First-principles data

When YPt2Ge2 [P4/nmm] is calculated with r2SCAN meta-GGA, the lowest optical phonon frequency at Γ (imaginary shown as negative) is 39.32 1/cm.

When RhCo3Ag2 [Amm2] is calculated with PET-OMat-S (machine-learned potential), the lowest optical phonon frequency at Γ (imaginary shown as negative) is 96.63 1/cm.

When ordered Ta1.5Nb1.5W [Imm2] is calculated with PET-OMat-S (machine-learned potential), the lowest optical phonon frequency at Γ (imaginary shown as negative) is 70.11 1/cm.

We ran SevenNet-0 (machine-learned potential) on K2ZnSnSe4 [I-42m] and found that its lowest optical phonon frequency at Γ (imaginary shown as negative) is 50.84 1/cm.

When Pt3PdCo4 [P4mm] is calculated with PET-OMat-S (machine-learned potential), the lowest optical phonon frequency at Γ (imaginary shown as negative) is 55.14 1/cm.

When FeCoNi4 [P21/m] is calculated with PET-OMat-S (machine-learned potential), the lowest optical phonon frequency at Γ (imaginary shown as negative) is 122.8 1/cm.

When ScHfNi4Al2 [P-6m2] is calculated with HSE06 hybrid DFT, the lowest optical phonon frequency at Γ (imaginary shown as negative) is 112.0 1/cm.

We ran MACE-MPA-0+D3(BJ) (machine-learned potential) on ordered AlTa0.5Nb0.5O4 [P2] and found that its lowest optical phonon frequency at Γ (imaginary shown as negative) is 129.0 1/cm.

We ran HISS on Ta6FeSb2 [P-62m] and found that its lowest optical phonon frequency at Γ (imaginary shown as negative) is 60.31 1/cm.

We ran PET-OMAD-S (machine-learned potential) on ordered Cd0.2Mg0.8S0.6Te0.4 [Imm2] and found that its lowest optical phonon frequency at Γ (imaginary shown as negative) is 32.27 1/cm.

When TaCoRu [P63/mmc] is calculated with DFT (PBEsol), the lowest optical phonon frequency at Γ (imaginary shown as negative) is 88.53 1/cm.

When Pd2PtCu5 [Cmmm] is calculated with PET-OMat-S (machine-learned potential), the lowest optical phonon frequency at Γ (imaginary shown as negative) is 69.89 1/cm.

We ran rVV10 on C2H4O2SSe [Pc] (pressure: 6 GPa) and found that its lowest optical phonon frequency at Γ (imaginary shown as negative) is 42.08 1/cm.

When K6H2ClF3 [Cm] is calculated with DFT (PBEsol), the lowest optical phonon frequency at Γ (imaginary shown as negative) is 59.99 1/cm, the relative permittivity εr (electronic contribution, averaged over directions) is 2.350 and the static refractive index n(0) averaged over directions is 1.533.

When KGaOSe [Pmm2] is calculated with SevenNet-0 (machine-learned potential), the lowest optical phonon frequency at Γ (imaginary shown as negative) is 50.44 1/cm.

When PbCu2O3 [Cmmm] is calculated with MACE-MPA-0 (machine-learned potential), the lowest optical phonon frequency at Γ (imaginary shown as negative) is -152.4 1/cm.

When C10H10Br4 [P21/c] (pressure: 6 GPa) is calculated with rVV10, the lowest optical phonon frequency at Γ (imaginary shown as negative) is 42.89 1/cm.

When Mg2SnBeSe4 [C2/m] is calculated with PET-OMat-S+D3(BJ) (machine-learned potential), the lowest optical phonon frequency at Γ (imaginary shown as negative) is -171.3 1/cm.

When CuBSSe [Cc] is calculated with PET-OMAD-S (machine-learned potential), the lowest optical phonon frequency at Γ (imaginary shown as negative) is 85.64 1/cm.

We ran MACE-MPA-0 (machine-learned potential) on CdCu2O3 [Cmmm] and found that its lowest optical phonon frequency at Γ (imaginary shown as negative) is -157.2 1/cm.

When HfMo8 [I4/mmm] is calculated with PET-OMat-S (machine-learned potential), the lowest optical phonon frequency at Γ (imaginary shown as negative) is 116.1 1/cm.

When LaSr3Pd [I4mm] is calculated with WC, the lowest optical phonon frequency at Γ (imaginary shown as negative) is 53.18 1/cm.

We ran GAM on NaTl2TaSe4 [I-42m] and found that its lowest optical phonon frequency at Γ (imaginary shown as negative) is 18.31 1/cm.

We ran r2SCAN meta-GGA on an atomically thin sheet of HfS2 and found that its lowest optical phonon frequency at Γ (imaginary shown as negative) is 155.1 1/cm.